[RPBE on rescaled r2SCAN geometries] Ta2N (ditantalum nitride) in P-31m, No. 162, interstitial F diffusion (remark: not checked against measurements; reaching this path from the most stable site may cost more): energy barrier to diffusion parallel to the (001) plane uncorrected for zero-point vibrations = 0.79 eV, E_m in the (001) plane (incl. r2SCAN ZPE) = 0.74 eV